Computed values

antifluorite Li2Te; GW (G0W0 from PBEsol); theoretical smallest valence-to-conduction band gap at the same k-point: 4.545 eV
wurtzite-derived ZnSiN2, biaxial ε∥ = -2%, (010) plane; HSE06@PBE; theoretical smallest valence-to-conduction band gap at the same k-point: 5.133 eV